GGA-PBEsol predicts that AuCs<sub>2</sub>F (R-3m) has a harmonic mean of the directional hole effective masses of 2.516 m0, a Voigt–Reuss–Hill shear modulus of 6.25 GPa, an E<sub>VRH</sub> of 16.61 GPa, a C11 of 20.98 GPa and a C12 of 11.28 GPa.
LDA predicts that Ti<sub>3</sub>HfN<sub>4</sub>Br<sub>4</sub> (Pm) has a harmonic mean of the directional hole effective masses of 1.182 m0.
LDA predicts that LiTaOsGe (F-43m) has a harmonic mean of the directional hole effective masses of 0.466 m0.
LDA gives TeAsI (P3m1) a harmonic mean of the directional hole effective masses of 0.389 m0, a Voigt–Reuss–Hill shear modulus of 17.79 GPa, an E<sub>VRH</sub> of 44.30 GPa, a C11 of 75.44 GPa and a C12 of 19.95 GPa.
r²SCAN gives LiAcPb2Se4 (I4/mmm) a harmonic mean of the directional hole effective masses of 0.149 m0.
AM05 predicts that KTlPbI4 (Cm) (remark: doubtful) has a harmonic mean of the directional hole effective masses of 0.682 m0.
r²SCAN predicts that GaIn<sub>3</sub>YN<sub>5</sub> (R3m) has a harmonic mean of the directional hole effective masses of 0.479 m0.
SG4 gives AlScO<sub>3</sub> (R3c) a harmonic mean of the directional hole effective masses of 1.087 m0.
r2SCAN+D3(BJ)-ATM predicts that Sn<sub>2</sub>Mg<sub>3</sub>Se<sub>5</sub> (R-3m) has a harmonic mean of the directional hole effective masses of 0.316 m0.
r²SCAN gives Cd<sub>3</sub>Mg<sub>2</sub>Se<sub>2</sub>Te<sub>3</sub> (Imm2) a harmonic mean of the directional hole effective masses of 0.366 m0.
LMBJ gives YCaPS (R3m) a harmonic mean of the directional hole effective masses of 0.559 m0.
WC gives Al4SbAsBi2 (I-4) a harmonic mean of the directional hole effective masses of 0.096 m0.
r²SCAN gives CsAg2F3 (Immm) (remark: doubtful) a harmonic mean of the directional hole effective masses of 2.034 m0.
GGA-PBEsol gives GaCa<sub>2</sub>SbO<sub>6</sub> (C2/m) (remark: doubtful) a harmonic mean of the directional hole effective masses of 1.694 m0.
GGA-PBEsol gives CdK<sub>2</sub>RbCsAs<sub>2</sub> (R3m) a harmonic mean of the directional hole effective masses of 1.332 m0.
r²SCAN gives CaBaB<sub>2</sub>O<sub>5</sub> (C2) (remark: doubtful) a harmonic mean of the directional hole effective masses of 3.171 m0.